First-principles data

GeP (Fm-3m) by r²SCAN → net magnetic moment 0.00 μB/atom
PrWN3 (Pna2_1) by r2SCANh (remark: 4f moments left out) → net magnetic moment 0.00 μB/atom